formula	space group	system	method	remark	result
C-type yttrium oxide	-	Sc dopant on an Y site, charge +1, spin 1/2, on the Y site with 6 O at a mean 2.28 Å, about C1 symmetry, nucleus: O with 4 Y at 2.23 to 2.35 Å, 2.98 Å from the atom with the most spin	DD-PBE0 on HSE06 geometries	-	isotropic part of the ¹⁷O hyperfine tensor -2.95 MHz; electron–nuclear dipolar coupling constant T for ¹⁷O (A∥ = A_iso + 2T) -4.53 MHz; oxygen-17 quadrupole coupling constant (QCC) -0.98 MHz; integrated spin magnetization in the atom's Voronoi volume 0.024 electrons
HZO (HfZrO4)	Pc, no. 7	vacancy–Ga complex (V_O–Ga_Hf), polar orthorhombic phase, Hf and Zr in alternate (001) planes, charge -2, spin 1/2, on the O site with 2 Hf and 1 Zr at a mean 2.11 Å, about C1 symmetry, nucleus: O with 2 Zr at 2.10 to 2.15 Å and 1 Hf at 2.14 Å, 4.08 Å from the atom with the most spin	r2SCAN on HSE06 geometries	in a test radical the isotropic part was over 25% off the all-electron value	isotropic part of the ¹⁷O hyperfine tensor -14.9 MHz; electron–nuclear dipolar coupling constant T for ¹⁷O (A∥ = A_iso + 2T) -1.92 MHz
zinc oxide (ZnO)	-	vacancy–Ag complex (V_O–Ag_Zn), charge 0, spin 1/2, about Cs symmetry, nucleus: O with 4 Zn at 1.94 to 1.99 Å, 3.5 Å from the atom with the most spin, mean of 2 alike	PBEsol on HSE06 geometries	this charge is never the stable one	isotropic part of the ¹⁷O hyperfine tensor -9.69 MHz; electron–nuclear dipolar coupling constant T for ¹⁷O (A∥ = A_iso + 2T) -4.24 MHz; oxygen-17 quadrupole coupling constant (QCC) -0.80 MHz; integrated spin magnetization in the atom's Voronoi volume 0.028 electrons
baddeleyite (zirconia)	-	F–Nb complex (F_i–Nb_Zr), charge -2, spin 1, about C1 symmetry, nucleus: O with 2 Zr at 2.01 to 2.03 Å and 1 Nb at 2.10 Å, 2.1 Å from the atom with the most spin	HSE06	-	isotropic part of the ¹⁷O hyperfine tensor 3.44 MHz; electron–nuclear dipolar coupling constant T for ¹⁷O (A∥ = A_iso + 2T) 1.22 MHz; integrated spin magnetization in the atom's Voronoi volume 0.061 electrons; Ns↑ − Ns↓ in the atom's PAW sphere -0.001 electrons; integrated p spin density inside the atomic PAW sphere 0.005 electrons
rutile tin dioxide	-	Hg dopant on a Sn site, charge +1, spin 1/2, about C2h symmetry, nucleus: O with 2 Sn at 2.03 to 2.04 Å and 1 Hg at 2.21 Å, with the most spin, mean of 2 alike	PBEsol on HSE06 geometries	-	isotropic part of the ¹⁷O hyperfine tensor -41.2 MHz; electron–nuclear dipolar coupling constant T for ¹⁷O (A∥ = A_iso + 2T) -41.3 MHz; oxygen-17 quadrupole coupling constant (QCC) 8.41 MHz; integrated spin magnetization in the atom's Voronoi volume 0.263 electrons
hexagonal lanthanum oxide	-	Ti dopant on a La site, charge +2, spin 1/2, about Cs symmetry, nucleus: O with 5 La at 2.67 to 2.81 Å and 4 O at 2.96 to 2.97 Å, with the most spin	PBEsol on HSE06 geometries	-	isotropic part of the ¹⁷O hyperfine tensor -20.7 MHz; electron–nuclear dipolar coupling constant T for ¹⁷O (A∥ = A_iso + 2T) -82.7 MHz; oxygen-17 quadrupole coupling constant (QCC) -9.76 MHz; integrated spin magnetization in the atom's Voronoi volume 0.592 electrons
β-gallium oxide	C2/m, no. 12	Ti dopant on a Ga site, charge 0, spin 1/2, on the Ga site with 6 O at a mean 2.00 Å, about Cs symmetry, nucleus: O with 2 Ga at 1.82 to 1.93 Å and 1 Ti at 2.01 Å, 2.01 Å from the atom with the most spin, mean of 2 alike	DD-PBE0 on HSE06 geometries	-	isotropic part of the ¹⁷O hyperfine tensor 5.07 MHz; electron–nuclear dipolar coupling constant T for ¹⁷O (A∥ = A_iso + 2T) -2.22 MHz; oxygen-17 quadrupole coupling constant (QCC) -3.92 MHz; integrated spin magnetization in the atom's Voronoi volume 0.019 electrons
hafnium oxide (HfO2)	Pca21, no. 29	vacancy–Si complex (V_O–Si_Hf), charge +1, spin 1/2, on the O site with 4 Hf at a mean 2.18 Å, about C1 symmetry, nucleus: O with 4 Hf at 2.12 to 2.23 Å, 2.21 Å from the atom with the most spin	HSE06	the electron may be partly the host's own	isotropic part of the ¹⁷O hyperfine tensor -13.4 MHz; electron–nuclear dipolar coupling constant T for ¹⁷O (A∥ = A_iso + 2T) -3.92 MHz; oxygen-17 quadrupole coupling constant (QCC) -1.35 MHz; η 0.38; integrated spin magnetization in the atom's Voronoi volume 0.060 electrons; Ns↑ − Ns↓ in the atom's PAW sphere 0.001 electrons